Calculated properties

* hexagonal close-packed tantalum: PBEsol electronic density of states near the Fermi level (within about 0.2 eV) 1.236 states/eV per atom, Fermi velocity averaged over the Fermi surface 5.178 10⁵ m/s
* HfRh intermetallic (P4/mmm, no. 123): r²SCAN electronic density of states near the Fermi level (within about 0.2 eV) 0.913 states/eV per atom, Fermi velocity averaged over the Fermi surface 5.225 10⁵ m/s
* Sn2SSe3 (P3m1), on the lattice of W2SSe3: r2SCAN+D3(BJ) electronic density of states near the Fermi level (within about 0.2 eV) 0.504 states/eV per atom, elastic tensor component C11 89.53 GPa, elastic tensor component C12 31.67 GPa, elastic tensor component C13 77.15 GPa, elastic tensor component C33 89.00 GPa, elastic tensor component C44 3.50 GPa
* NdCuPb intermetallic (P63/mmc, no. 194): PBEsol+SOC (remark: not the ground state) electronic density of states near the Fermi level (within about 0.2 eV) 2.881 states/eV per atom, maximum spin magnetic moment on a single atom 3.077 Bohr magnetons, maximum absolute m_orb over all atomic sites 2.405 Bohr magnetons
* Y4PtAl3 intermetallic (Pmm2, no. 25), -4.5% biaxial strain in the (010) plane, other dimensions held: LDA electronic density of states near the Fermi level (within about 0.2 eV) 0.890 states/eV per atom
* TiCoAl intermetallic (P-62m, no. 189): r²SCAN electronic density of states near the Fermi level (within about 0.2 eV) 0.527 states/eV per atom, electron spin polarization in an energy window around E_F 5.74 %, maximum spin magnetic moment on a single atom 0.533 Bohr magnetons
* lanthanum iron telluride (La2FeTe) (R-3m, no. 166), on the lattice of La2GaTe: WC electronic density of states near the Fermi level (within about 0.2 eV) 1.582 states/eV per atom, Fermi velocity averaged over the Fermi surface 1.801 10⁵ m/s, electron spin polarization in an energy window around E_F -48.33 %, maximum spin magnetic moment on a single atom 2.224 Bohr magnetons
* scandium niobium arsenide (Sc2NbAs3) (I4/mmm, no. 139): LAK electronic density of states near the Fermi level (within about 0.2 eV) 0.537 states/eV per atom